Calculated properties

Calculations on Ir substituting for Co in WCo in P63/mmc (1 in 18) with HSE06 yield a density of states within about 0.4 eV of the Fermi level of 0.549 states/eV per atom. Calculations on the Au-Ag-Al compound Au4Ag3Al in P4/mmm with EAM (force field) (remark: doubtful: it relaxed to a cell whose proportions differ from the given one's by over 8%; without LO-TO splitting) yield a top optical phonon of 233 cm-1. With LDA, we obtain for Pt substituting for Fe in FeAl6 in Cmcm (1 in 4) (remark: doubtful: it includes the strain energy of another functional's geometry) a substitution energy of -0.36 eV. Calculations on a (110) slab of CsPbI3 (cesium lead iodide) in Cmcm (d_slab = 9.0 Å) with HSE12s yield a calculated smallest direct gap of 3.191 eV. With r²SCANh, we obtain for a neutral S interstitial in CdHg2S3 in I-4m2 (30-atom cell) a calculated widest gap near the Fermi level of 0.827 eV and a calculated gap between filled and empty levels of 0.827 eV. Calculations on a Hg-for-Cd substitution (site 1 of 2) in MgCd2Zn3O6 (magnesium cadmium zinc oxide) in Pm (1 in every 4 substituted) with HSE06 (remark: doubtful: it includes the strain energy of another functional's geometry) yield a substitution energy of 1.84 eV. With r²SCAN+D3(BJ), we obtain for an ultrathin sheet of TiMoSe4 (titanium molybdenum selenide) in C2/m (layer count 2) a mean distance to the nearest neighbour of 2.529 Å, a height between the outermost atoms of 9.735 Å and a mean spacing of the layers of 6.422 Å. With optB88-vdW, we obtain for a neutral vacant Si site in PtGaSi (platinum gallium silicide) in P4/nmm (24-atom simulation cell, with respect to the elemental phases) (remark: doubtful: it includes the strain energy of another functional's geometry) a defect formation energy of 0.63 eV. With HSE06, we obtain for a Ta-for-Y substitution in Y2Pd4InGe3 (yttrium palladium indium germanide) in C222 (1 in every 6 substituted) a density of states within about 0.4 eV of the Fermi level of 0.410 states/eV per atom. With r²SCAN+D3(BJ), we obtain for neutral Li in an interstitial position in SrZrGeO5 in C2/c (32-atom simulation cell, with respect to the elemental phases) (remark: doubtful: it includes the strain energy of another functional's geometry) a defect formation energy of 0.76 eV. With LDA, we obtain for a Fe-for-Cr substitution in hexagonal Cr2N (with 16.7% iron) a density of states within about 0.4 eV of the Fermi level of 1.153 states/eV per atom, a spin polarisation near the Fermi level of -4.24 %, a net spin moment of the cell of 1.101 μB and a largest spin moment on one atom of 1.001 μB. Calculations on a (10-10) slab of Sc-Ag-In compound Sc3AgIn2 in P-3m1 (d_slab = 4.3 Å) with PBEsol yield a density of states within about 0.2 eV of the Fermi level of 1.224 states/eV per atom. Calculations on Mg2PbS3 (magnesium lead sulfide) in P-3m1 with PET-OMat-S (machine-learned potential) yield an elastic constant C44 of 44.06 GPa, a Poisson's ratio (Hill average) of 0.244, a longitudinal speed of sound in a polycrystal of 5.030 km/s, a transverse speed of sound in a polycrystal of 2.925 km/s and an elastic Debye temperature of 351.4 K. Calculations on a neutral Pt-on-In antisite (4-fold site) in ScPtIn2 in C2/m (32-atom cell) with r2SCAN yield a density of states within about 0.4 eV of the Fermi level of 0.512 states/eV per atom. Calculations on a (100) slab of BaO4 (barium oxide) in C2/c (d_slab = 4.9 Å) with r2SCAN yield an ionization energy of 4.49 eV. Calculations on a Hg-for-Al substitution in Sr-Ti-Pt-Al compound SrTiPt2Al in I-4m2 (1 in every 5 substituted) with HSE06 yield a density of states within about 0.4 eV of the Fermi level of 0.672 states/eV per atom.